Calculated properties

1. Rb2Sc2PaSe6 (space group C2/m): r2SCAN+rVV10 electron DOS effective mass 1.8 m_0, effective density of states at the conduction band edge at 300 K 6.1e+19 cm^-3, separation between the lowest conduction band and the next one of the same spin 0.06 eV, energy separation to the opposite-spin conduction band minimum 0.08 eV, hole DOS effective mass 13 m_0, effective density of states in the valence band at 300 K 1.2e+21 cm^-3
2. Rb2MgNp3O12 (space group R-3m): r2SCAN meta-GGA electron DOS effective mass 28 m_0, effective density of states at the conduction band edge at 300 K 3.7e+21 cm^-3, separation between the lowest conduction band and the next one of the same spin 0.00 eV, energy separation to the opposite-spin conduction band minimum 0.00 eV, hole DOS effective mass 22 m_0, effective density of states in the valence band at 300 K 2.6e+21 cm^-3
3. GaY5S9 (space group P-1): r2SCAN+rVV10 electron DOS effective mass 1.3 m_0, effective density of states at the conduction band edge at 300 K 3.6e+19 cm^-3, splitting between the lowest and second-lowest conduction bands 0.08 eV, effective mass of holes 1.5 m_0, hole DOS effective mass 1.7 m_0, effective density of states in the valence band at 300 K 5.6e+19 cm^-3
4. Y2TmTl3S6 (space group C2/m): r2SCAN+rVV10 electron DOS effective mass 2.0 m_0, effective density of states at the conduction band edge at 300 K 7.1e+19 cm^-3, splitting between the lowest and second-lowest conduction bands 0.19 eV, effective mass of holes 0.36 m_0, hole DOS effective mass 0.41 m_0, effective density of states in the valence band at 300 K 6.6e+18 cm^-3
5. Gd2Mo3O12 (space group P-421m): r2SCAN meta-GGA electron DOS effective mass 2.1 m_0, effective density of states at the conduction band edge at 300 K 7.4e+19 cm^-3, separation between the lowest conduction band and the next one of the same spin 0.22 eV, effective mass of holes 49 m_0, hole DOS effective mass 28 m_0, effective density of states in the valence band at 300 K 3.7e+21 cm^-3
6. CeLiRbCl6 (space group P-31c): r2SCAN+rVV10 electron DOS effective mass 41 m_0, effective density of states at the conduction band edge at 300 K 6.5e+21 cm^-3, splitting between the lowest and second-lowest conduction bands 0.00 eV, effective mass of holes 23 m_0, hole DOS effective mass 21 m_0, effective density of states in the valence band at 300 K 2.3e+21 cm^-3
7. PaBa3NaO6 (space group R-3c): r2SCAN meta-GGA electron DOS effective mass 32 m_0, effective density of states at the conduction band edge at 300 K 4.4e+21 cm^-3, splitting between the lowest and second-lowest conduction bands 0.00 eV, effective mass of holes 6.1 m_0, hole DOS effective mass 13 m_0, effective density of states in the valence band at 300 K 1.2e+21 cm^-3
8. Na2BaThTe4 (space group P2/m): r2SCAN+rVV10 electron DOS effective mass 0.85 m_0, effective density of states at the conduction band edge at 300 K 2e+19 cm^-3, splitting between the lowest and second-lowest conduction bands 0.77 eV, effective mass of holes 1.2 m_0, hole DOS effective mass 3.8 m_0, effective density of states in the valence band at 300 K 1.9e+20 cm^-3